DFT results

Compound & Space group & System & Method & Remark & Result \\
\hline
zincite (zinc(II) oxide) & - & Li_Zn center, direction-averaged, defect charge -1, carrier-phonon scattering not included & r2SCAN + T-matrix and Boltzmann transport & this method missed its lab check on dopants that give free carriers; the defect's scattering is probably a little low & threshold defect concentration (lowering the lattice thermal conductivity at 300 K by 10%) 4.6e+19 cm⁻³; threshold defect concentration (lowering the lattice thermal conductivity at 300 K by 50%) 6e+20 cm⁻³ \\
initially clean Si(100)-p(2×2) (asymmetric dimers) with 6.8 F/nm² added & - & recoil ejection of F from the surface, primary knock-on atom F in the topmost position, 1 F–Si bond to the slab, directed along the normal toward vacuum, 1.18 nm² cell, 0 K & PBEsol on r2SCAN geometries & the same calculation in r2SCAN missed its lab check on differences between elements' cohesive energies & frozen-atom removal energy (to take neutral F far away with every atom frozen) 6.09 eV \\
Ta2AlC MAX phase & P63/mmc & r2SCAN structure & LAK & - & mean Fermi velocity 7.37 ×10⁵ m/s \\
SiHF* → SiF* + H* on W(110) & - & - & harmonic transition-state theory on optB88-vdW//rev-vdW-DF2 & the same calculation in rev-vdW-DF2 missed its lab check on barriers & log10 of the forward rate constant in s⁻¹ (200 °C) 12.8; log10 of the forward rate constant in s⁻¹ (300 °C) 12.9; log10 of the forward rate constant in s⁻¹ (400 °C) 12.9; log10 of the backward rate constant in s⁻¹ (300 °C, per site at unit coverages) 9.2 \\
Al(iPr-amd)(C2H5)2 adsorbed on Al/Ni-terminated NiAl(110) & - & iPr-amd: N,N'-diisopropylacetamidinate & rev-vdW-DF2 & - & longest Al-C bond length within the adsorbate 2.37 Å; longest C-C bond length within the adsorbate 1.54 Å; longest Al-N bond length within the adsorbate 1.95 Å; longest C-N bond length within the adsorbate 1.46 Å \\
gas-phase reaction SnH2Br2 → SnH2Br + Br & - & - & ωB97M(2)//PBE0-D3(BJ) & - & bond dissociation enthalpy at 298 K 327.4 kJ/mol \\
orthorhombic Tl5Y3 & Cmcm, #63 & relaxed using the r2SCAN functional, b the shortest axis and c the longest & HSE & - & ballistic conductance per area (across the (001) plane) 0.324 ×10¹⁵ S/m²; ballistic conductance per area (across the (100) plane) 0.335 ×10¹⁵ S/m²; ballistic conductance per area (across the (010) plane) 0.297 ×10¹⁵ S/m²; ballistic conductance per area (across the (110) plane) 0.316 ×10¹⁵ S/m²; ballistic conductance per area (across the (101) plane) 0.316 ×10¹⁵ S/m²; ballistic conductance per area (across the (011) plane) 0.316 ×10¹⁵ S/m² \\
gaseous AlMe3(NCMe) & - & name: (acetonitrile)trimethylaluminium & ωB97M-V//ωB97X-D3(BJ) & - & C 2p share of the orbital emptied by vertical ionization 78 %; Al 3p share of the orbital emptied by vertical ionization 9 %; H 1s share of the orbital emptied by vertical ionization 6 %; C 2s share of the orbital emptied by vertical ionization 5 %; root-mean-square radius of the orbital emptied by vertical ionization 2.0 Å \\